Ba₅As₂OSe [P4/mmm, tetragonal]; DFT-HSE06; calculated minimum vertical band gap: 1.256 eV; optical transition energy (median): 4.527 eV
Ti₂Si₂O₇ [C2/m, monoclinic], uniaxial strain ε = +2.25% along [010]; MS-B86bl; magnetic moment: 0.2 μB per atom
RbLiHfF₆ [P312, trigonal]; PET-MAD-S 1.6 (machine-learned potential); incompressibility: 29 GPa
RuRhCo₂Al₄ [I4/mmm, tetragonal], +1.5% isotropic strain within the (001) plane; DFT-PBEsol; average DOS within approximately ±0.2 eV of the Fermi level: 0.306 states/eV per atom; elastic strain energy: 6.672 meV per atom; avg. in-plane stress (+ = tension): 5.645 GPa
BeCAs₂ [I-42d, tetragonal]; DFT-PBEsol; atomic volume: 15 Å3/atom
Zr4IrRh3As4 [P-43m]; PET-OMAD-S+D3(BJ) (machine-learned potential); formation energy from the elements: -1.0 eV per atom
C₁₀H₆Cl₂N₂O₄ [P-1, triclinic], -1% isotropic strain within the (001) plane; rVV10; calculated minimum vertical band gap: 1.302 eV
SnHg₂Be₃Se₆ [C2, monoclinic]; DFT-HSE06; calculated minimum vertical band gap: 1.720 eV